DFT results

Crystal, Symmetry, System, Functional, Remark, Result
strontium platinum tungsten oxide (SrPtWO6), P312, "(11-20) slab, 7.9 Å film", r²SCAN, "doubtful: a missing or small moment may come from starting with too little spin, or none", EA 5.8 eV
Sb6STe8, Cm, "sheet, 1 layer", HSE06+D3, doubtful, EA 4.3 eV
palladium boride (Pd2B), Pnnm, "substitutional In on the Pd site, 1 in 16", r²SCAN, -, "a 4.579 Å; lattice parameter b 5.342 Å; c-axis lattice parameter 3.187 Å; doped-site bond distance d_avg, averaged over the 3 nearest neighbours 2.434 Å; per-atom volume change ΔV/V0 2.360 %"
K2PtCl6-type potassium hexachlorotitanate, -, -, DFT-LDA, -, theoretical lowest direct bandgap 2.056 eV
ZnPSeS2, C2/m, "freestanding sheet, 2 layers", GW (G0W0@r²SCAN), -, theoretical lowest direct bandgap 3.858 eV
Y2Cu2GeSn, P3m1, "(11-20) surface, 4.4 Å film", HSE, -, theoretical lowest direct bandgap 0.340 eV
In5As2Sb3, Cm, "Sn substituting for Sb (site 2 of 3), 1 in 9", HSE, -, theoretical energy gap between occupied and unoccupied states 0.000 eV
intermetallic MgScAu4Al2, R-3m, "neutral Au monovacancy (next to 4 Al, 6 Au, 3 Mg and 1 Sc), 32-atom cell", HISS, -, DOS near EF (about ±0.4 eV) 0.319 states/eV per atom
intermetallic TiPtAu, P4/nmm, -, PET-OMat-S (machine-learned potential), -, heat of formation -0.7 eV/atom
GeSeTe, Pmm2, -, HSE06+D3(BJ), -, theoretical band gap Eg 0.0 eV
Sc2S2Te(010), Immm, 12.6 Å film, GGA-PBEsol, -, EA 4.4 eV
intermetallic ScTa2Ga4, -, "film, in (101) orientation,, about 13 Å thick (on the ordered crystal's own axes), with Al for the outermost Ga", r²SCAN, -, work function Φ 4.6 eV